DFT results

[PBEsol ΔSCF on r2SCAN geometries] monoclinic HfO2 (P21/c, #14), pair made of a substitutional N impurity at the O site and a Li interstitial defect, charge 0, on the O site with 4 Hf at 2.14 to 2.25 Å, atom: N with 1 Li at 2.09 Å, 4 Hf at 2.14 to 2.22 Å and 3 O at 2.61 to 2.68 Å, part of the defect (remark: such values missed their lab check): core-level N 1s binding-energy shift (relative to N on O's site at charge -1) = 0.36 eV
[HSE06 ΔSCF on r2SCAN geometries] tetragonal ZrSiO4 (I41/amd, #141), pair made of a substitutional N impurity at the O site and a substitutional P impurity at the Si site, charge 0, atom: N with 1 P at 1.56 Å and 2 Zr at 2.12 to 2.23 Å, part of the defect (remark: such values missed their lab check): core-level N 1s binding-energy shift (relative to N on O's site at charge -1) = 1.20 eV
[PBEsol ΔSCF on r2SCAN+rVV10 geometries] clean (0001) surface of ruthenium, N atom (in C8H24N4Ta; bonded to 2 C and Ta; N-C 1.44 to 1.46 Å, N-Ta 2.05 Å) of reacted Ta(NMe2)5 (split into C8H24N4Ta (on Ru) and C2H6N (on Ru)), coverage 0.99 per nm² (remark: not checked against measurements; other products may be lower): core-level N 1s binding-energy shift (relative to N bonded to 2 C and Ta in gaseous Ta(NMe2)5, a mean over 5 such atoms, after adding the adsorbate-free surface's work function) = 0.29 eV
[HSE06 ΔSCF on r2SCAN geometries] h-BN (P63/mmc), Si on B's site next to interstitial H, at the measured lattice, charge 0, atom: N with 3 B at 1.45 to 1.46 Å, 2.9 Å from the defect (remark: such values missed their lab check): core-level N 1s binding-energy shift (relative to the perfect crystal) = 0.12 eV
[PBEsol ΔSCF on r2SCAN+rVV10 geometries] bare Co(0001), N atom (in NH2; bonded to 2 H, and to 2 Co of the surface) of the adsorbed product of the step NH3 → NH2* + H* (NH3 dissociates at a bond to H), coverage 1.19 per nm² (remark: not checked against measurements; the product may have lower forms): core-level N 1s binding-energy shift (relative to N bonded to 3 H in gaseous NH3, after adding the adsorbate-free surface's work function) = -2.60 eV
[r2SCAN ΔSCF on r2SCAN+rVV10 geometries] clean RuAl(110) slab, N atom (in C11H22HfN3; bonded to 2 C and Hf, and to Ru of the surface) of reacted HfCp(NMe2)3 (split into C11H22HfN3 (on Al and Ru) and H (on Ru)), coverage 1.00 per nm² (remark: not checked against measurements; other products may be lower): core-level N 1s binding-energy shift (relative to N bonded to 2 C and Hf in gaseous HfCp(NMe2)3, a mean over 3 such atoms, after adding the adsorbate-free surface's work function) = 0.10 eV, initial-state part of the N 1s shift (relative to N bonded to 2 C and Hf in gaseous HfCp(NMe2)3, a mean over 3 such atoms, after adding the adsorbate-free surface's work function) = 2.21 eV, final-state (screening) part of the N 1s shift (relative to N bonded to 2 C and Hf in gaseous HfCp(NMe2)3, a mean over 3 such atoms, after adding the adsorbate-free surface's work function) = -2.11 eV
[PBEsol ΔSCF on r2SCAN geometries] wurtzite AlN (P63mc), Hf on Al's site next to interstitial H, charge 0, atom: N with 3 Al at 1.86 to 1.92 Å and 1 Hf at 2.04 Å, 2.0 Å from the defect (remark: such values missed their lab check): core-level N 1s binding-energy shift (relative to the perfect crystal) = -0.18 eV
[PBEsol ΔSCF on HSE06 geometries] GaN with Si3N4 films on its polar faces, N atom (bonded to 1 H at 1.02 Å and 2 Si at 1.69 to 1.72 Å; 2.8 Å from the defect's centre; 2.8 Å into the amorphous Si3N4 from the interface at the Ga face (0001) of GaN) at an N dangling bond (backed by two Si and one Ga) (charge -1; 1.1 Å into the amorphous Si3N4 from the interface at the Ga face (0001) of GaN) in a stack (remark: atoms' shifts narrowly missed their lab check; one small model of the interface; includes this model's interface dipole): core-level N 1s binding-energy shift (relative to the mean line inside the GaN without the defect) = -0.33 eV, initial-state part of the N 1s shift (relative to the mean line inside the GaN without the defect) = -1.34 eV, final-state (screening) part of the N 1s shift (relative to the mean line inside the GaN without the defect) = 1.01 eV